Simulation summary

We ran r2SCAN + Landauer transport on the Zn impurity in the Σ19 (116)[11̄0] symmetric tilt boundary of bcc molybdenum (substituted for Mo, areal solute concentration 3.27 atoms/nm²) (remark: this method missed its lab check on pure metals' clean boundaries; the solute changed the boundary's structure; may not be converged; the boundary changed form in its last relaxation) and found that its specific resistance added to the clean boundary's is -0.065 fΩ m², its specific resistance is 0.786 fΩ m², its mean electron reflection probability is 49.3 % and its Landauer conductance per area is 0.6277 ×10¹⁵ S/m². We ran HSE06 on r2SCAN geometries on a Ga atom (neighbours O at 1.85, 1.86 and 1.89 Å; H at 2.10 Å; nearest metal Ga at 2.70 Å; 1.72 Å from the defect) with the most spin in its sphere at an O vacancy holding one H (charge 0; as H on metal; the missing O was bonded to 3 Ga; nearest metals Ga at 1.6 Å, Ga at 1.7 Å, Ga at 2.3 Å, Ga at 3.3 Å and Ga at 3.4 Å) in amorphous Ga-Zn oxide (Ga:Zn = 5:1) (remark: not checked against measurements; a learned potential made the glass; this method's Ga and In couplings were 30 to 70% too small in two measured radicals; the isotropic part lacks core polarization; this form is never the stable one in HSE06) and found that its isotropic ⁶⁹Ga hyperfine coupling is 2583 MHz, its principal ⁶⁹Ga hyperfine value (smallest in size) is 2518 MHz, its principal ⁶⁹Ga hyperfine value (middle in size) is 2519 MHz and its principal ⁶⁹Ga hyperfine value (largest in size) is 2713 MHz.